compound, symmetry, functional, average ε∞, zero-frequency electronic refractive index (directional average)
Al₃ScAs₄S₁₆, No. 82, DFT-PBEsol, 6.070, 2.464